First-principles data

ScPdCuSn [F-43m], (110) surface, 9.1 Å film; HSE06 (remark: doubtful: it includes the strain energy of another functional's geometry); surface energy γ 1.3 J/m2
Sc$_{3}$NiGa$_{3}$Ge$_{2}$ [P$\bar{6}$2m], (10$\bar{1}$0) slab, slab thickness = 11.4 Å; PBEsol; surface energy γ 1.2 J/m2